Computed values

r2SCAN+rVV10 gives the reaction Si-C + CH3OH → Si-OCH3 + H-C of one molecule with one Si-C bond in organosilicate glass (SiCOH) with 25% of the bridging O atoms replaced by CH2 (Si32C16O48H32 supercell) (avg. over 3 typical bond sites) (remark: barely checked against measurements; the glass is a bond-switching model; probably about 0.2 eV too low, to judge by coupled cluster on molecules) a transition-state energy (relative to the free gas and the empty glass) of 1.79 eV and an activation barrier (from the molecule's lowest state beside the bond) of 2.27 eV.